{"compound": "Ru(tmm)(CO)3 adsorbed on Ru(10-15) precovered with 8.9 CO per nm²", "system": "1.69 nm² cell, tmm: trimethylenemethane", "method": "RPBE//rev-vdW-DF2", "remark": "the same calculation in rev-vdW-DF2 missed its lab check on clean surfaces; an adsorbed state may be short-lived; it may split as it lands", "adsorption energy difference from the bare surface (positive if weaker) [eV]": 3.65}